[r2SCAN] tetragonal Y₂NiZnC in No. 123: calculated band-gap energy = 0.00 eV
[r2SCAN] tetragonal In₂Al in No. 140: average Bader volume per In atom = 26.0 Å3, average Bader volume per Al atom = 18.1 Å3